First-principles data

## wurtzite zinc monoxide, Mo interstitial
DD-RSH-CAM results
remark: a lower state may be missing; the guest may have taken a host atom's site; less sure for a partly filled d or f shell; an unsure finite-size correction; the host's gap may be too wide; this method missed its lab check
trap level Et − Ev (+6/+5): 0.96 eV
trap depth Ec − Et (+6/+5): 2.98 eV

## YAl3N4 [Cm], W on Y's site, an ordered alloy
r2SCAN with HSE06 band edges results
remark: spin-orbit coupling matters here, and is left out; less sure for a partly filled d or f shell; an unsure finite-size correction; the host's gap may be too narrow
trap level Et − Ev (+3/+2): 1.67 eV
trap depth Ec − Et (+3/+2): 2.04 eV

## Cr on Te's site in free-standing monolayer 2H-MoTe2
rev-vdW-DF2 results
remark: such values missed their lab check
trap level Et − Ev (+1/0): -0.01 eV
trap depth Ec − Et (+1/0): 1.11 eV
(+1/0) charge transition level relative to the vacuum level: -5.09 eV
trap level Et − Ev (0/-1): 0.68 eV
trap depth Ec − Et (0/-1): 0.43 eV
(0/-1) charge transition level relative to the vacuum level: -4.40 eV

## silicon carbodiimide nitride (Si2CN4) [Aea2], F interstitial
DD-RSH-CAM results
remark: a lower state may be missing; the guest may have taken a host atom's site; the carriers may be the host's own; a charge may not be stable; this method missed its lab check
trap level Et − Ev (+1/0): 0.19 eV
trap depth Ec − Et (+1/0): 7.28 eV

## 4H-carborundum, Ag substituting for Si, global-minimum configuration found for each charge state
DFT-HSE06 results
remark: not checked against measurements
trap level Et − Ev (+1/0): 0.39 eV
pressure coefficient of the (+1/0) charge transition level with respect to the valence band edge: 4 meV/GPa
pressure coefficient of EC − ε(+1/0): -2 meV/GPa

## monoclinic zirconium(IV) oxide [P2_1/c], Cu interstitial
DD-RSH-CAM results
remark: a lower state may be missing; less sure for a partly filled d or f shell; this method missed its lab check
trap level Et − Ev (+3/+2): 0.73 eV
trap depth Ec − Et (+3/+2): 5.56 eV
trap level Et − Ev (+2/+1): 3.89 eV
trap depth Ec − Et (+2/+1): 2.40 eV
trap level Et − Ev (+1/-1): 5.40 eV
trap depth Ec − Et (+1/-1): 0.89 eV

## hafnium(IV) oxide (HfO2) [Pca2_1], As interstitial
r2SCAN with HSE06 band edges results
remark: a lower state may be missing; not converged with the cell's size; an unsure finite-size correction; the host's gap may be too narrow
trap level Et − Ev (+5/+3): 1.76 eV
trap depth Ec − Et (+5/+3): 4.33 eV

## ordered In0.75Al0.25As [P-43m], Cu interstitial, alloy with ordered site occupancies
DD-RSH-CAM + a hydrogenic model with r2SCAN's band mass results
remark: a lower state may be missing; spin-orbit coupling matters here, and is left out; less sure for a partly filled d or f shell; this method missed its lab check
trap level Et − Ev (+1/0): 1.15 eV
trap depth Ec − Et (+1/0): 0.00 eV